| Formula | System | Method | Remark | Domain wall width w_shear (FK model) [nm] |
|---|---|---|---|---|
| parallel-stacked WSi₂N₄ bilayer on the sliding path from AbBcBbA BcCaCcB to AbBcBbA CaAbAaC stacking | 8 GPa pressure applied perpendicular to the layers, first letter is the lowest site, anion sites in capitals | r2SCAN+rVV10 | this method missed its lab check | 4.20 |
| bilayer of GaSe-type GaInTe2 (Te-In-Ga-Te from the bottom) on GaSe-type GaInTe2 (Te-Ga-In-Te from the bottom) sliding from AbbA BccB to AbbA CaaC stacking | stacking notation starts at the bottom, capitals mark anions | rev-vdW-DF2 | the same calculation in r2SCAN+rVV10 missed its lab check; sensitive to the choice of valence shells | 3.53 |
| bilayer of HfSSe (S-Hf-Se from the bottom) on HfSSe (Se-Hf-S from the bottom) sliding from AcB CaB to AcB AbC stacking | stacking notation starts at the bottom, capitals mark anions | r2SCAN+rVV10 | this method missed its lab check | 4.82 |
| bilayer of α-In₂Se₃-type In₂Te₃, top layer fourfold side down and bottom layer fourfold side up, sliding from AcBbA BcCaB to AcBbA CaAbC stacking | stacking notation starts at the bottom, capitals mark anions | r2SCAN+rVV10 | this method missed its lab check; a layer's own planes slip at some shifts, so it may keep its form only by symmetry | 3.61 |